DFT results

tetragonal Pd2Ni2Co (I4/mmm) by MACE-MPA-0 (machine-learned potential) => shear modulus (Hill average) 76.67 GPa, Young's modulus (Hill average) 202.6 GPa, elastic constant C11 298.1 GPa, elastic constant C12 98.48 GPa, elastic constant C13 164.0 GPa, elastic constant C33 250.0 GPa
tetragonal ordered Cs1.5Rb0.5S (P-4m2) by DFT-LDA => shear modulus (Hill average) 5.50 GPa, Young's modulus (Hill average) 15.17 GPa, elastic constant C11 28.39 GPa, elastic constant C12 19.75 GPa, elastic constant C13 14.48 GPa
tetragonal Lu2Ba2O5 (P4/mmm), under 20 GPa by PET-MAD-S 1.6 (machine-learned potential) => shear modulus (Hill average) 60.70 GPa, Young's modulus (Hill average) 163.4 GPa, elastic constant C11 316.7 GPa, elastic constant C12 186.2 GPa, elastic constant C13 117.2 GPa, elastic constant C33 199.1 GPa
trigonal ZrGe2O6 (P-31m) by MACE-MPA-0 (machine-learned potential) => shear modulus (Hill average) 101.6 GPa, Young's modulus (Hill average) 258.8 GPa, elastic constant C11 345.9 GPa, elastic constant C12 140.7 GPa, elastic constant C13 125.2 GPa, elastic constant C33 259.5 GPa
rhombohedral Sn2IrLiO6 (R3), keeping the LiIrPb2O6 lattice by DFT (r2SCAN) => shear modulus (Hill average) 63.68 GPa, Young's modulus (Hill average) 151.3 GPa, elastic constant C11 187.8 GPa, elastic constant C12 44.72 GPa, elastic constant C13 38.29 GPa, elastic constant C33 123.9 GPa
GeBi2Sb2Te7 (P-3m1) by rVV10 => shear modulus (Hill average) 22.35 GPa, Young's modulus (Hill average) 55.59 GPa, elastic constant C11 72.98 GPa, elastic constant C12 18.16 GPa, elastic constant C13 25.03 GPa
tetragonal Ir2CoCr13 (P4/mmm), keeping the Fe13CoIr2 lattice by MACE-MPA-0 (machine-learned potential) => shear modulus (Hill average) 95.68 GPa, Young's modulus (Hill average) 240.5 GPa, elastic constant C11 263.4 GPa, elastic constant C12 116.4 GPa, elastic constant C13 113.0 GPa, elastic constant C33 271.5 GPa
monoclinic BiInS2 (P2/c) by PET-MAD-S 1.6 (machine-learned potential) => shear modulus (Hill average) 26.11 GPa, Young's modulus (Hill average) 68.38 GPa, Poisson's ratio (Hill average) 0.310, longitudinal speed of sound in a polycrystal 3.860 km/s, transverse speed of sound in a polycrystal 2.027 km/s, elastic Debye temperature 229.8 K
cubic Ar (Fm-3m), under 4 GPa by r2SCAN+D3(BJ) => shear modulus (Hill average) 10.12 GPa, Young's modulus (Hill average) 26.68 GPa, elastic constant C11 31.81 GPa, elastic constant C12 20.89 GPa, elastic constant C44 15.27 GPa [measured: Ar (solid, Fm-3m) at ambient pressure: shear modulus = 1 GPa (76.8 K, Hill average of single-crystal elastic constants), Young's modulus = 3.5 GPa (0 K)]
AuGaS2 (P42/m) by PET-OMat-S (machine-learned potential) => shear modulus (Hill average) 4.74 GPa, Young's modulus (Hill average) 11.65 GPa, elastic constant C11 14.37 GPa, elastic constant C12 -3.92 GPa, elastic constant C13 3.34 GPa, elastic constant C33 48.64 GPa
rhombohedral COTe (R3m) by r2SCAN+D3(BJ) => shear modulus (Hill average) 4.07 GPa, Young's modulus (Hill average) 10.06 GPa, elastic constant C11 9.59 GPa, elastic constant C12 3.19 GPa, elastic constant C13 1.51 GPa
cubic AgBC4N4 (P-43m) by DFT (r2SCAN) => shear modulus (Hill average) 2.59 GPa, Young's modulus (Hill average) 7.60 GPa, elastic constant C11 38.08 GPa, elastic constant C12 35.74 GPa, elastic constant C44 4.39 GPa